Computed values

Calculations on a substitutional P impurity at the S site (site 3 of 4) in HfSnS4 (space group P3m1, No. 156) (2.78% P doping) with PBE+D3(BJ) yield a lattice constant a of 3.645 Å, a lattice constant c of 11.54 Å, a mean distance from the doped site to its 3 nearest neighbours of 2.568 Å and a change in volume per atom of -0.454 %. With PBEsol, we obtain for a substitutional Bi impurity at the Ge site in ordered Si0.5Ge0.25Sn0.25 (space group P-4m2, No. 115) (substituted fraction x = 1/8) a lattice constant a of 4.123 Å, a lattice constant c of 5.818 Å, a mean distance from the doped site to its 4 nearest neighbours of 2.710 Å and a change in volume per atom of 2.640 %. Calculations on CdMgSSe (space group P3m1, No. 156) with PBEsol yield a lattice constant a of 4.173 Å, a lattice constant c of 6.737 Å, a density of 4.050 g/cm³, a mean distance to the nearest neighbour of 2.497 Å and a mean distance from Mg to its 4 nearest neighbours of 2.526 Å. Calculations on InGaAlSb3 (space group P3m1, No. 156) with PBEsol yield a lattice constant a of 4.432 Å, a lattice constant c of 10.87 Å, a density of 5.179 g/cm³, a mean distance to the nearest neighbour of 2.684 Å and a shortest distance between two atoms of 2.659 Å. Calculations on Ta2NbC3 (space group C2/m, No. 12) with PBEsol yield a lattice constant a of 5.439 Å, a lattice constant b of 9.433 Å and a lattice constant c of 3.141 Å. With PBE, we obtain for WCrSi4 (space group Cmmm, No. 65) a lattice constant a of 4.484 Å, a lattice constant b of 7.724 Å, a lattice constant c of 4.476 Å, a density of 7.460 g/cm³, a mean distance to the nearest neighbour of 2.550 Å and a shortest distance between two atoms of 2.510 Å. Calculations on InLiO (space group P4/mmm) with LDA yield a lattice constant a of 2.932 Å, a lattice constant c of 4.424 Å, a density of 6.016 g/cm³, a mean distance to the nearest neighbour of 2.119 Å and a shortest distance between two atoms of 2.073 Å. Calculations on a substitutional Cd impurity at the In site (next to 1 In and 3 S) in In3GaSe2S2 (space group P3m1, No. 156) (substituted fraction x = 1/12) with PBE+D3(BJ) yield a lattice constant a of 3.908 Å, a lattice constant c of 15.87 Å, a mean distance from the doped site to its 4 nearest neighbours of 2.598 Å and a change in volume per atom of -1.063 %. With r2SCAN, we obtain for CuAu-ordered GaP0.5As0.5 a lattice constant a of 3.930 Å and a lattice constant c of 5.557 Å. Calculations on Ti5CN4 (space group R-3m, No. 166) with PBEsol yield a lattice constant a of 2.986 Å and a lattice constant c of 36.62 Å. Calculations on a sheet of HfSn2SSe5 with PBEsol yield a lattice constant a of 3.757 Å, a lattice constant b of 19.55 Å, a mean distance to the nearest neighbour of 2.626 Å, a height between the outermost atoms of 3.383 Å and a mean distance from Se to its 3 nearest neighbours of 2.698 Å. With PBE, we obtain for C substituting for N (next to 1 Al and 5 Sc) in Sc3AlN4 (space group I4/mmm) (1 in 16) a lattice constant a of 4.477 Å, a lattice constant c of 8.782 Å, a mean distance from the doped site to its 6 nearest neighbours of 2.242 Å and a change in volume per atom of 1.055 %. Calculations on Ga substituting for Ge in GeSb2S4 (space group R3m) (1 in 4) with rev-vdW-DF2 yield a lattice constant a of 3.880 Å, a lattice constant c of 37.91 Å, a mean distance from the doped site to its 3 nearest neighbours of 2.262 Å and a change in volume per atom of 1.530 %. Calculations on Bi substituting for S in Ga2SeS (space group P-6m2) (1 in 8) with r2SCAN+rVV10 yield a lattice constant a of 3.704 Å and a mean distance from the doped site to its 3 nearest neighbours of 2.675 Å. Measurements on GaF3 (R-3c) find a = 5, c = 12.97 Å (VF3 type). With PBE, we obtain for GaF3 (space group R-3c) a lattice constant a of 5.103 Å and a lattice constant c of 13.29 Å. With PBE, we obtain for a (010) slab of Ga2Se3 (~12 Å thick) a lattice constant a of 6.774 Å, a lattice constant b of 6.810 Å, a mean distance to the nearest neighbour of 2.401 Å and a height between the outermost atoms of 10.35 Å. With PBEsol, we obtain for a substitutional As impurity at the Ge site in CaGaGe (space group P6_3/mmc, No. 194) (substituted fraction x = 1/12) a lattice constant a of 4.222 Å, a lattice constant c of 16.91 Å, a mean distance from the doped site to its 3 nearest neighbours of 2.591 Å and a change in volume per atom of 0.294 %. With PBEsol, we obtain for Sn2Ge3SiN8 (space group Cm) a lattice constant a of 10.29 Å, a lattice constant b of 5.943 Å and a lattice constant c of 6.001 Å. With r2SCAN, we obtain for a substitutional Pt impurity at the Ru site (site 2 of 4) in Ta2NbRu9 (space group Cmmm, No. 65) (11.1% Pt doping) a lattice constant a of 5.485 Å, a lattice constant b of 16.48 Å, a lattice constant c of 3.889 Å, a mean distance from the doped site to its 12 nearest neighbours of 2.765 Å and a change in volume per atom of 0.568 %. With PBEsol, we obtain for Ga3AsBi2 (space group Cm) a lattice constant a of 7.482 Å, a lattice constant b of 12.96 Å and a lattice constant c of 4.314 Å. With PBEsol, we obtain for a substitutional Ga impurity at the B site in zinc-blende BSb (substituted fraction x = 1/27) a lattice constant a of 5.267 Å, a mean distance from the doped site to its 4 nearest neighbours of 2.480 Å and a change in volume per atom of 1.912 %. In experiments on ZnSb2O6 (P42/mnm), a = 4.67, c = 9.24 Å (ordoñezite) and the density is 6.75 g/cm³ (tetragonal, C4 type). With PBEsol, we obtain for ZnSb2O6 (space group P4_2/mnm, No. 136) a lattice constant a of 4.697 Å, a lattice constant c of 9.350 Å, a density of 6.518 g/cm³, a mean distance to the nearest neighbour of 2.006 Å and a shortest distance between two atoms of 1.995 Å. Calculations on Mo2S2SeTe (space group P3m1, No. 156) with rVV10 yield a lattice constant a of 3.339 Å and a lattice constant c of 26.15 Å. Calculations on a substitutional Al impurity at the Ni site (site 2 of 3) in VCo4Ni3Si4 (space group Pm, No. 6) (substituted fraction x = 1/6) with PBEsol yield a lattice constant a of 5.000 Å, a lattice constant b of 3.526 Å, a lattice constant c of 7.426 Å, a mean distance from the doped site to its 13 nearest neighbours of 2.590 Å and a change in volume per atom of 1.810 %.